First-principles data

CsAgHfTe₂S in P2₁/m, (011) face / r²SCAN+rVV10 / surface energy σ: 0.48 J/m2
(NH₄)₆Tl₃Mg₈OsF₂₇ in R3̄ / hybrid DFT (HSE06) / calculated direct band gap: 4.05 eV / calculated E_gap with SO coupling: 3.21 eV / density: 4.33 g/cm3 / ΔE vs. competing phases: 76 meV/atom
V₅ReSi₂ in P4̄b2 / DFT (r2SCAN) / total magnetic moment per atom: 0.00 Bohr magnetons per atom
CaMo₃S₄ in P1̄ / DFT (r2SCAN) / E_f: -1.15 eV atom⁻¹
Zn₁₂AuHf₁₁O₃₆ in P1 / hybrid DFT (HSE06) (remark: the magnetic order is undecided) / max. atomic moment: 0.37 μ_B / magnetization: 0.02 T
Mo₁₉Si₅B₁₆ in Pmm2, (001) face / RPBE / RPBE adsorption energy of O: -0.39 eV
Rb₃MnCr₄Sb₂O₁₄ in P1̄ / DFT (r2SCAN) / E_f: -2.07 eV atom⁻¹
Cs₄Na₃CaSbTe₃ in P4/nmm / hybrid DFT (HSE06) / calculated band gap: 2.36 eV
SbSeCl in P3m1 / r²SCAN+D4 / G: 13 GPa / modulus of elasticity: 33 GPa
lutetium stannate (Lu₂Sn₂O₇) in Fd3̄m / r²SCAN+U / E_f: -2.89 eV atom⁻¹
CuScTi₁₁O₂₄ in P2₁/m / r²SCAN+U / density: 3.98 g/cm3
Heusler Rh₂MnSi / DFT (r2SCAN) / calculated band gap: 0.00 eV